- isolated Pt atom on substrate-free 1H-TaS2 single layer with a through-thickness S divacancy, one S atom missing from each face at the same lateral site, adsorbed state, 46-atom supercell of the sheet: rev-vdW-DF2 work function (on the atom's side) 5.86 eV
- AlCl3* on rutile SnO2(110) fluorinated with 4.7 on-top and 4.7 bridging F per nm², molecular adsorption, coverage 0.78 nm⁻²: rev-vdW-DF2//r2SCAN+rVV10 (remark: not checked against measurements; the gap nearly closes, so it's sensitive to the cell and method; depends on the slab's thickness; at best metastable, as a reacted form is lower in r2SCAN+rVV10) adsorption energy (against half a free Al2Cl6 molecule) -0.49 eV
- the reaction MoCl* → Mo* + Cl* on Si-terminated tetragonal MoSi2(112) precovered with 12.1 O per nm², 1.24 nm² cell: harmonic transition-state theory on rev-vdW-DF2 (remark: this method missed its lab check on clean surfaces' barriers; the surface itself rearranges; the layer rearranges into a higher form than its reference, and a lower one may exist; an adsorbed atom has sunk below the surface; the layer has a lower arrangement that the search missed; the saddle has no imaginary mode on a rigid slab; may include a further rebuilding of the surface) log10 of the forward rate constant in s⁻¹ (200 °C) 11.3, log10 of the forward rate constant in s⁻¹ (300 °C) 11.6, log10 of the forward rate constant in s⁻¹ (400 °C) 11.7, log10 of the backward rate constant in s⁻¹ (300 °C, per site at unit coverages) 5.0
- non-crystalline Ga2O3, O atom (bonded to 3 Ga at 1.86 to 1.95 Å) (the highest in coupling of 3 such), melt-quench model no. 1, without defects: r2SCAN with semicore states (remark: such values missed their lab check; a learned potential made the glass) quadrupole coupling C_Q of ¹⁷O 6.25 MHz
- the reaction Ti(N(CH3)2)(NH2)(Cp)* → Ti(N(CH3)2)(Cp)* + NH2* on N/Ti-terminated TiN(100): rev-vdW-DF2 Ti-N distance in the transition state (breaking bond) 3.08 Å, magnitude of the transition state's imaginary frequency (rigid slab) 96 cm-1, net Bader charge on the adsorbate in the transition state -0.42 e, zero-point correction to the forward barrier -0.03 eV
- C15 Ni2Sc, r2SCAN-relaxed structure: r2SCAN + Boltzmann transport with a constant mean free path (remark: this method missed its lab check; the bands' parts of the mean Hall coefficient nearly cancel, so unequal scattering could change even its sign) apparent carrier density from the size of the mean Hall coefficient at 295 K 12.1 ×10²² cm⁻³, Hall mobility at 295 K per nm of mean free path 0.369 cm²/(V s)
- InGaZnO4 quenched into the amorphous state at 270 K ps⁻¹, O atom (bonded to 1 In, 1 Ga and 1 Zn at 1.80 to 2.13 Å), melt-quench model no. 2, without defects: LAK on r2SCAN geometries (remark: such values missed their lab check; a learned potential made the glass) quadrupole coupling C_Q of ¹⁷O 5.15 MHz
- the gas-phase dissociative ionization e⁻ + SnMe2 → SnMe + CH3⁺ + 2 e⁻: B2GP-PLYP-D3(BJ)//ωB97X-D3(BJ) (remark: not checked against measurements) thermochemical threshold energy at 0 K 12.09 eV
- (Al + Ta)-doped rutile TiO2 (8-f.u. cell, Ti sites substituted with 1 Al and 1 Ta), most stable configuration found, (110)-oriented film coherently strained on IrO2, Cm symmetry, ideal rutile axes with a ≤ b: PBEsol (remark: not checked against measurements; for one orientation of the dopants; the cell is polar, so this may be a frozen ferroelectric's response; undoped rutile TiO2 comes out much too soft; includes local shifts around the defects) ionic polarization from formal charges 31.1 μC/cm²
- w-Al0.75Sc0.25N with 6.25% O on the anion sublattice and 2.08% compensating vacancies on the cation sublattice, (0001) growth plane, -2% biaxial strain, one quasi-random Al35Sc12N45O3 simulation cell, free of domain walls: PBEsol (remark: not checked against measurements) piezoelectric constant e33 1.63 C/m², piezoelectric constant e31 -0.76 C/m², piezoelectric constant e15 -0.41 C/m², piezoelectric constant e31,f of a clamped film -1.49 C/m²
- Na-Y co-doped wurtzite ZnO with 8.33% Na and 8.33% Y on the cation sites, zero stress, single Zn40Na4Y4O48 SQS, monodomain state: PBEsol (remark: not checked against measurements) piezoelectric constant e33 1.50 C/m², piezoelectric constant e31 -0.68 C/m², piezoelectric constant e15 -0.49 C/m², piezoelectric constant e31,f of a clamped film -1.60 C/m²
- AlCl3* + ScI3* → AlCl3I* + ScI2* on Al3Sc(111) (Al/Sc termination): RPBE//rev-vdW-DF2 (remark: only an estimate, as no saddle converged; further bonds break past the saddle) activation barrier from the separately adsorbed reactants 1.15 eV
- NH3 adsorbed on Cu(100), with half a layer of Cl in fourfold hollows (c(2×2)), molecular adsorption, coverage 0.99 nm⁻²: r2SCAN+rVV10 deformation energy of the surface 0.00 eV, deformation energy of the adsorbate 0.00 eV, interaction energy of the deformed adsorbate and surface -0.17 eV, nonlocal dispersion term of the adsorption energy -0.10 eV, zero-point energy change on adsorption 0.02 eV, highest harmonic wavenumber of the adsorbate 3588 cm-1
- gaseous SnHMe2, name: hydridodimethyltin: B2GP-PLYP-D3(BJ)//ωB97X-D3(BJ) (remark: not checked against measurements) vertical ionization energy 7.49 eV, adiabatic ionization energy 6.64 eV, vertical electron affinity 0.94 eV, adiabatic electron affinity 1.59 eV, anion vertical detachment energy 2.01 eV
- gaseous ZnEt(iBu), name: ethyl(isobutyl)zinc: PBE0-D3(BJ)//ωB97X-D3(BJ) vertical ionization energy 8.30 eV
- gas-phase dissociative electron attachment e⁻ + ZnEt(nPr) → ZnEt + nPr⁻: PBE0-D3(BJ)//ωB97X-D3(BJ) (remark: not checked against measurements) thermochemical threshold energy at 0 K 2.89 eV
- bare (110) face of RuAl, Cl atom (bonded to Al and 2 Ru of the surface) of reacted SiCl2 (split into ClSi (on Al and Ru) and Cl (on Al and Ru)), surface coverage 1.00 nm⁻²: PBEsol ΔSCF on r2SCAN+rVV10 geometries (remark: not checked against measurements; other products may be lower) core-level Cl 2p3/2 binding-energy shift (relative to Cl bonded to Si in gaseous SiCl2, after adding the adsorbate-free surface's work function) -2.40 eV
- exchange reaction SiBr4(g) + Si2H6(g) → SiHBr3(g) + SiH3SiH2Br(g): ωB97X-D3(BJ) reaction entropy at 298 K and 1 bar 31.5 J/(mol K), zero-point contribution to the reaction enthalpy 3.9 kJ/mol
- bare amorphous HfO2, reaction Hf(NEtMe)4 → Hf(NEtMe)3* + NEtMe* (Hf(NEtMe)4 = tetrakis(ethylmethylamido)hafnium), 1.19 nm² cell, gas at 10 Pa: transition-state theory on HSE06-D3(BJ)//r2SCAN+rVV10 (remark: r2SCAN+rVV10 missed its lab check on sticking probabilities; crowded by its periodic images; one patch of a glass that a learned potential made; the adsorbed molecule has a nearly broken bond) Arrhenius activation energy of the reaction from the adsorbed state (250 °C) 0.40 eV, log10 of the rate constant of the reaction from the adsorbed state in s⁻¹ (250 °C) 8.2
- Σ3 (112) symmetric tilt grain boundary about the [1-10] axis in CsCl-type NiAl, with Ta substituting for Al, solute coverage of 4.98 nm⁻²: PBEsol + Landauer transport (remark: the same calculation in r2SCAN missed its lab check on pure metals' clean boundaries; may not be converged) specific resistance added to the clean boundary's 0.805 fΩ m², specific resistance 1.09 fΩ m², mean electron reflection probability 53.3 %, Landauer conductance per area 0.4907 ×10¹⁵ S/m²
- the reaction CH2C(O)CHCO* → CHC(O)CHCO* + H* on Ru(10-11): rev-vdW-DF2 (remark: this method missed its lab check) activation barrier from the adsorbed reactant 0.86 eV
- Ru2Si in Pnma: PBEsol + non-self-consistent spin-orbit coupling on rescaled r2SCAN geometries (remark: not checked against measurements) bulk ballistic conductance per area at 300 K (along [010]) 0.728 ×10¹⁵ S/m²
- an antiparallel bilayer of PtS2 on H-MoTe2 in AbA CbA stacking, sites lettered from the bottom, anions in capitals, strained to a common lattice: rev-vdW-DF2 (remark: not checked against measurements; sensitive to the choice of valence shells) energy relative to AbA BaC stacking 8.77 meV per unit cell, interlayer spacing between the facing atomic planes 3.072 Å
- single Rh adatom on free-standing pristine graphene under 6% biaxial tensile strain, at the top of the penetration barrier: r2SCAN+rVV10 distance from the sheet's mid-plane 0.61 Å, Bader charge of Rh 0.57 e, Hirshfeld moment of Rh 0.50 μB, net spin moment 1 μB, shortest Rh-C distance 1.94 Å, deformation energy of the sheet 9.10 eV
- wurtzite-structure AlN with 16.7% of its cation sites occupied by Gd, (0001) growth plane, -1% biaxial strain, one quasi-random Al40Gd8N48 simulation cell, free of domain walls: LDA (remark: not checked against measurements) piezoelectric constant e33 1.55 C/m², piezoelectric constant e31 -0.78 C/m², piezoelectric constant e15 -0.53 C/m², piezoelectric constant e31,f of a clamped film -1.40 C/m²
- CuLaSi in P63/mmc, r2SCAN-relaxed structure: r2SCAN + Boltzmann transport with a constant relaxation time (remark: this method missed its lab check on Hall coefficients for a constant mean free path; the mean Hall coefficient's sign depends on the scattering that is assumed; so anisotropic that a polycrystal's value can lie far from the mean) ordinary weak-field Hall coefficient at 295 K (negative if electron-like) (field along a) 7.80 ×10⁻¹⁰ m³/C, ordinary weak-field Hall coefficient at 295 K (negative if electron-like) (field along c) 23.9 ×10⁻¹⁰ m³/C, ordinary weak-field Hall coefficient at 295 K (negative if electron-like) (averaged over directions) 13.2 ×10⁻¹⁰ m³/C
- wurtzite-structure AlN with 16.7% of its cation sites occupied by Lu, zero stress, single Al40Lu8N48 SQS, monodomain state: r²SCAN (remark: the same calculation in r2SCAN+rVV10 missed its lab check) piezoelectric constant d33 9.3 pm/V, piezoelectric constant d31 -3.8 pm/V, piezoelectric constant d15 -2.9 pm/V, piezoelectric constant d33,f of a clamped film (along c) 6.17 pm/V
- gas-phase reaction Si(OCH3)3(CH2CH2CH3) + HOSiH2OSiH2OH → Si(OCH3)2(CH2CH2CH3)(OSiH2OSiH2OH) + CH3OH, second reactant: a molecular model of a pair of neighbouring silanols; surface modeled: silica: ωB97M-V//ωB97X-D3(BJ) (remark: not checked against measurements; a proton relay through the neighboring OH wasn't searched, and can be far lower) activation enthalpy at 298 K (from separated reactants, singlet path) 51.9 kJ/mol
- 6-layer stack of BN in Ab Bc Ca Ab Bc Ca stacking, atomic planes listed from the bottom, A/B/C for anions and a/b/c for cations: r2SCAN+rVV10 lattice constant (fixed at the lone layer's) 2.498 Å, electrostatic potential step (vacuum above minus below) 613.4 mV, out-of-plane 2D polarization (positive upward) 5.431 pC/m
- SiClF(a) → SiF(a) + Cl(a) on the Si-terminated (111) face of TiSi2, Strukturbericht C54: r2SCAN+rVV10//rev-vdW-DF2 (remark: the same calculation in rev-vdW-DF2 missed its lab check; the saddle has no imaginary mode on a rigid slab; the surface itself rearranges) activation barrier from the adsorbed reactant 0.61 eV
- Sm-doped polar orthorhombic HfO2 (Pca2₁) with Sm on 12.5% of cation sites and charge-compensating vacancies on 3.12% of O sites, stress-free, one Hf28Sm4O62 SQS, monodomain, 1 = long axis, 3 = polarization direction with fluorite as the nonpolar reference: HSE06 (remark: not checked against measurements) elastic constant C44 80 GPa, elastic constant C55 58 GPa, elastic constant C66 101 GPa
- excess Mg atom dissolved in P-doped SiO2 glass with P:Si of 1:8, 0 charge state, average over supercells: r²SCAN (remark: the glass is a bond-switching model) Bader charge of Mg (at the start of migration) 1.78 e, net spin moment (at the start of migration) 0 μB, distance from Mg to its nearest atom (at the start of migration) 1.89 Å, strain energy of the glass (at the start of migration) 7.76 eV